Calculated properties

BiRuF6 (R-3) was studied in r2SCAN+D3(BJ)-ATM, where its maximum spin magnetic moment on a single atom equals 0.733 Bohr magnetons. A Br dopant on an O site (next to 1 Fe) in K2NaFeO3 (Cmme) (1 in 12) was studied in hybrid DFT (HSE06), where its lattice parameter a equals 6.249 angstrom, its b lattice parameter equals 11.26 angstrom, its length of lattice vector c equals 7.008 angstrom, its d_avg (doped site to nearest atom) equals 2.724 angstrom and its per-atom volume change ΔV/V0 equals 7.555 %. Within PBEsol+DMFT, a (10-10) slab of La2Fe3 (P-3m1) (7.0 Å film) is found to have a max. long-lived d moment (PM state) of 1.448 Bohr magnetons, a largest instantaneous d-shell moment m_inst of 2.198 Bohr magnetons and a quasiparticle mass enhancement of 2.459. Neutral antisite Au on the Bi sublattice (next to 6 Au and 1 Ge) in Au4GeBi2 (P2_1/m) (28-atom cell, from the pure elements) was studied in SevenNet-l3i5 (machine-learned potential), where its E_f equals 0.39 eV.